detailed balance with unit sticking on rev-vdW-DF2 run on SiH3OH adsorbed on Mo(321) (remark: this method missed its lab check on binding energies; some starts fell apart, so it may be short-lived) finished: log10 of the desorption rate constant in s⁻¹ (200 °C) = -7.4, log10 of the desorption rate constant in s⁻¹ (300 °C) = -3.0, log10 of the desorption rate constant in s⁻¹ (400 °C) = 0.0